DFT results

At the rVV10 level, MnPS3 (C2/m) (remark: not the ground state) shows a lowest optical phonon frequency at Γ (imaginary shown as negative) of 56.74 cm-1.
At the PET-OMAD-S (machine-learned potential) level, In₂GaAl₂P₅ (Cm) shows a lowest optical phonon frequency at Γ (imaginary shown as negative) of 59.42 cm-1.
According to CHGNet 0.3.0 (machine-learned potential), CoAl₃ (Pm3̄m) has a lowest optical phonon frequency at Γ (imaginary shown as negative) of -75.16 cm-1.
According to MACE-MPA-0 (machine-learned potential), MnCO₃ (R3̄c) (at 5 GPa) has a lowest optical phonon frequency at Γ (imaginary shown as negative) of 136.5 cm-1.
According to SevenNet-l3i5 (machine-learned potential), HfVO₄ (P4̄2₁m) has a lowest optical phonon frequency at Γ (imaginary shown as negative) of 95.62 cm-1.
At the PET-OMat-S (machine-learned potential) level, SnHg₂SeTe₂ (P3̄m1) shows a lowest optical phonon frequency at Γ (imaginary shown as negative) of -41.44 cm-1.
At the PET-OMat-S (machine-learned potential) level, Hf₂MoMnAl₂ (Amm2) shows a lowest optical phonon frequency at Γ (imaginary shown as negative) of 73.07 cm-1.
According to DFT-LDA, SrZrN2 (R-3m) has a lowest optical phonon frequency at Γ (imaginary shown as negative) of 114.9 cm-1.
At the GGA-PBEsol level, BaSrHfPbO₆ (F4̄3m) shows a lowest optical phonon frequency at Γ (imaginary shown as negative) of -154.2 cm-1.
At the GGA-PBEsol level, NbMo₃ (Cmmm) shows a lowest optical phonon frequency at Γ (imaginary shown as negative) of 109.0 cm-1.
At the r²SCAN level, wurtzite AlSb shows a lowest optical phonon frequency at Γ (imaginary shown as negative) of 50.36 cm-1.
According to SevenNet-0 (machine-learned potential), W₂GeSi₃ (Cmmm) has a lowest optical phonon frequency at Γ (imaginary shown as negative) of 67.97 cm-1.
According to MACE-MPA-0 (machine-learned potential), CuPt-ordered InGaP₂ has a lowest optical phonon frequency at Γ (imaginary shown as negative) of 67.77 cm-1.
At the MACE-MPA-0 (machine-learned potential) level, FeCo2Pt2 (I4/mmm) shows a lowest optical phonon frequency at Γ (imaginary shown as negative) of 65.40 cm-1.
According to MACE-MPA-0+D3(BJ) (machine-learned potential), K₂NaNb₃S₉ (P3m1) has a lowest optical phonon frequency at Γ (imaginary shown as negative) of -77.88 cm-1.
According to GGA-PBEsol, MgZnO₂ (P3m1) (+3% biaxial strain in the (0001) plane, other dimensions held) has a lowest optical phonon frequency at Γ (imaginary shown as negative) of 136.8 cm-1, an orientationally averaged electronic relative permittivity ε_r,∞ of 3.933 and a polarization-averaged long-wavelength refractive index of 1.983.
When SnO2 (P42/mnm) is measured, the electronic permittivity is 4.1 (approximate value). At the DFT-LDA level, anatase-type SnO₂ shows a lowest optical phonon frequency at Γ (imaginary shown as negative) of 148.7 cm-1 and an orientationally averaged electronic relative permittivity ε_r,∞ of 4.064.
According to RPBE, SnSi₃ (R3m) (+1.5% uniaxial strain along [0001]) has a lowest optical phonon frequency at Γ (imaginary shown as negative) of 87.43 cm-1.
According to SevenNet-0 (machine-learned potential), HfRuTiN₃ (Imm2) has a lowest optical phonon frequency at Γ (imaginary shown as negative) of 72.57 cm-1.
At the GGA-PBE level, trigonal BaSi₂ (P3̄m1) shows a lowest optical phonon frequency at Γ (imaginary shown as negative) of 135.0 cm-1.
According to MACE-MPA-0 (machine-learned potential), Th₂AsO₂I (P4mm) has a lowest optical phonon frequency at Γ (imaginary shown as negative) of 60.77 cm-1.
According to SevenNet-l3i5 (machine-learned potential), BaAl₄Si₃ (P4/mmm) has a lowest optical phonon frequency at Γ (imaginary shown as negative) of 39.34 cm-1.
At the PET-OMAD-S (machine-learned potential) level, VMo4 (Fmmm) shows a lowest optical phonon frequency at Γ (imaginary shown as negative) of 88.84 cm-1.
At the GFN1-xTB (tight binding) level, CuPt-ordered GaAlAs₂ (R3m) (-1.5% uniaxial strain along [0001]) shows a lowest optical phonon frequency at Γ (imaginary shown as negative) of 41.85 cm-1.
At the GGA-PBEsol level, Pb₃Sn₃WO₁₂ (R3) shows a lowest optical phonon frequency at Γ (imaginary shown as negative) of 52.56 cm-1.
At the GGA-PBEsol level, ScGaAl₂N₄ (Pm) (+3% biaxial strain in the (010) plane) shows a lowest optical phonon frequency at Γ (imaginary shown as negative) of 140.3 cm-1, an orientationally averaged electronic relative permittivity ε_r,∞ of 5.687 and a polarization-averaged long-wavelength refractive index of 2.385.
At the PBE+D3(BJ) level, HfSeS (P3̄m1) (-1.5% biaxial strain in the (0001) plane) shows a lowest optical phonon frequency at Γ (imaginary shown as negative) of 17.60 cm-1.
At the PET-OMat-S (machine-learned potential) level, TaZr₃N₄ (R3̄m) shows a lowest optical phonon frequency at Γ (imaginary shown as negative) of 96.56 cm-1.
At the r²SCAN level, GaAl₃N₄ (Pm) (-2% biaxial strain in the (010) plane) shows a lowest optical phonon frequency at Γ (imaginary shown as negative) of 184.7 cm-1, an orientationally averaged electronic relative permittivity ε_r,∞ of 4.426 and a polarization-averaged long-wavelength refractive index of 2.104.
At the r2SCAN+rVV10 level, TiSnS₄ (P3̄m1) shows a lowest optical phonon frequency at Γ (imaginary shown as negative) of 30.22 cm-1.
According to GFN1-xTB (tight binding), cubic GaN (-1.2% biaxial strain in the (110) plane) has a lowest optical phonon frequency at Γ (imaginary shown as negative) of 413.8 cm-1.
According to PET-OMat-S (machine-learned potential), full-Heusler NbFe₂Al (Fm3̄m) (+1.5% biaxial strain in the (001) plane, other dimensions held) has a lowest optical phonon frequency at Γ (imaginary shown as negative) of 210.8 cm-1.